DFT results

AM05 gives L21 YAu2In a ΔHf of -0.7 eV per atom.